DFT results

When dimethylamine, (CH3)2NH, on the bare Ni (100) face (molecular adsorption, coverage 1.04 nm⁻²) is calculated with rev-vdW-DF2, the shortest bond from adsorbate N to surface Ni is 2.03 Å.